{"formula": "GeBiSe3", "sg": "R-3", "xc": "rVV10", "ΔEf [eV per atom]": -0.32}
{"formula": "LaSF", "sg": "P4/nmm", "xc": "DFT-r2SCAN", "ΔEf [eV per atom]": -3.49}
{"formula": "HfTiRuZn", "sg": "I4/mmm", "xc": "r²SCAN+SOC", "ΔEf [eV per atom]": -0.50}
{"formula": "ZrSc3Au4", "sg": "I4mm", "xc": "revTPSS", "remark": "doubtful: it includes the strain energy of another functional's geometry", "ΔEf [eV per atom]": -0.56}
{"formula": "ZrZn5", "sg": "Cmmm", "xc": "r²SCAN+SOC", "ΔEf [eV per atom]": -0.19}
{"formula": "ScNiCu", "sg": "Imma", "xc": "PET-OMat-S (machine-learned potential)", "ΔEf [eV per atom]": -0.36}
{"formula": "NbMoSi4", "sg": "C2/m", "xc": "r²SCAN+D3(BJ)-ATM", "ΔEf [eV per atom]": -0.48}
{"formula": "HgTlAlSeTe3", "sg": "P1", "xc": "DFT-HSE06", "ΔEf [eV per atom]": -0.40}
{"formula": "MoTiSiGe3", "sg": "C2", "xc": "PET-OMAD-S (machine-learned potential)", "ΔEf [eV per atom]": -0.42}
{"formula": "RbCdSbCl6", "sg": "P312", "xc": "optB88-vdW", "remark": "doubtful: it includes the strain energy of another functional's geometry", "ΔEf [eV per atom]": -1.40}
{"formula": "CaAu5Zn", "sg": "I-4m2", "xc": "DFT-PBEsol", "ΔEf [eV per atom]": -0.42}
{"formula": "Rb2NaNbSe4", "sg": "I-42m", "xc": "DFT-PBEsol", "ΔEf [eV per atom]": -1.02}